Calculated properties

compound, method, remark, result
"monoclinic CuAl(10-1) on rhombohedral RbLuS2(0001), lattice match 2", r2SCAN+rVV10, this method failed a lab check: work of separation, work of separation 0.362 J/m²
P21/m TaSe3(10-1) on P6322 CaTa4O11(11-20), r2SCAN+rVV10, this method failed a lab check: work of separation, work of separation 0.416 J/m²
cubic titanium nitride (100) on cubic iron rhodium (100), r2SCAN+rVV10, -, work of separation 3.76 J/m²; shortest distance across 1.95 Å; contact potential -0.852 eV
rhombohedral bismuth telluride (0001) on monoclinic yttrium niobate (010), r2SCAN+rVV10, -, work of separation 0.309 J/m²; shortest distance across 3.23 Å; interface dipole -0.216 eV
orthorhombic silicon diselenide (110) on orthorhombic silver copper sulfide (010), r2SCAN+rVV10, -, work of separation 0.154 J/m²; shortest distance across 2.44 Å; interface dipole -0.757 eV
rhombohedral HgIn(01-12) on tetragonal Nb3Si2(110), r2SCAN+rVV10, -, work of separation 2.49 J/m²; shortest distance across 2.69 Å; contact potential -0.576 eV
I4/m Nb5Se4(100) on P213 CoSi(110), r2SCAN+rVV10, -, work of separation 1.09 J/m²; shortest distance across 2.35 Å; contact potential -1.04 eV
orthorhombic scandium(III) sulfide (111) on cubic barium sulfide (100), r2SCAN+rVV10, -, work of separation 0.475 J/m²; shortest distance across 2.50 Å; interface dipole 1.67 eV
orthorhombic Te2SO7(110) on trigonal AgScSe2(10-12), r2SCAN+rVV10, -, work of separation 0.602 J/m²; shortest distance across 2.01 Å; interface dipole 0.164 eV
"orthorhombic Sr2PdO3(001) on tetragonal Si3Ge(210) [diamond structure (310)], lattice match 2", r2SCAN+rVV10, -, work of separation 1.03 J/m²; shortest distance across 1.64 Å; interface dipole -2.42 eV
Fm-3m ZrC(100) on Cmcm ZrGe2(010), r2SCAN+rVV10, -, work of separation 2.37 J/m²; shortest distance across 1.98 Å; contact potential 0.359 eV
cubic hafnium carbide (100) on orthorhombic tin monosulfide (100), r2SCAN+rVV10, this method failed a lab check: work of separation, work of separation 0.611 J/m²
tetragonal dinickel boride (110) on rock-salt potassium iodide (100), r2SCAN+rVV10, this method failed a lab check: work of separation, work of separation 0.727 J/m²
cubic trivanadium silicide (110) on fluorite-type PtIn2(110), r2SCAN+rVV10, -, work of separation 3.19 J/m²; shortest distance across 2.59 Å; contact potential -0.623 eV
tetragonal calcium peroxide (001) on cubic indium phosphide (110), r2SCAN+rVV10, -, work of separation 1.16 J/m²; shortest distance across 1.56 Å; interface dipole -0.677 eV
fcc aluminum(111) on tetragonal thallium indium ditelluride (100), r2SCAN+rVV10, this method failed a lab check: work of separation, work of separation 0.396 J/m²
rhombohedral strontium cyanamide (01-12) on orthorhombic antimony selenide (101), r2SCAN+rVV10, -, work of separation 0.371 J/m²; shortest distance across 2.33 Å; interface dipole -1.13 eV
fcc aluminum(100) on cubic calcium selenide (100), r2SCAN+rVV10, this method failed a lab check: work of separation, work of separation 0.559 J/m²
C2/m SrBi2O4(100) on F-43m ZnS(110), r2SCAN+rVV10, -, work of separation 0.327 J/m²; shortest distance across 1.97 Å; interface dipole -1.23 eV
body-centered tetragonal indium(110) on B2 VTc(100), r2SCAN+rVV10, -, work of separation 3.17 J/m²; shortest distance across 2.78 Å; contact potential 0.130 eV
titanium dioxide (112) (I41/amd) on cubic ruthenium disulfide (100), r2SCAN+rVV10, -, work of separation 1.67 J/m²; shortest distance across 2.12 Å; interface dipole 0.473 eV
rhombohedral trifluoride-structured aluminum fluoride (10−10) covered by titanium aluminide (101), r2SCAN+rVV10, this method failed a lab check: a work of adhesion's change between two substrates, work of separation 1.11 J/m²; work of adhesion (at most twice the metal's surface energy) 1.11 J/m²; contact angle 117 degrees
"rhombohedral LiPb(10-11) on tetragonal Cu2CdSiTe4(103), lattice match 3", r2SCAN+rVV10, this method failed a lab check: work of separation, work of separation 0.924 J/m²
Pm-3m Ca3SnO(100) on Fm-3m YN(100), r2SCAN+rVV10, -, work of separation 1.14 J/m²; shortest distance across 2.27 Å; interface dipole -0.295 eV